First-principles data

SOGGA run on Li4Nb4SO7 in Cm (remark: doubtful: it includes the strain energy of another functional's geometry) finished: ΔH_mix relative to LiNbO2 (P63/mmc) and LiNbS2 (P63/mmc) = 65.52 meV per atom